Computed values

At the DFT (r2SCAN) level, La2Sc2O in P4/mmm shows an E_form of -1.3 eV per atom.
At the r2SCAN+rVV10 level, MgPo in F-43m shows a theoretical density of 5.35 g cm⁻³, a decomposition energy (negative if stable) of -372 meV/atom and an atomization energy per atom of 2.87 eV per atom. In experiments on MgPo (NiAs type, P63/mmc), the density is 6.7 g/cm³ (calculated from lattice parameters).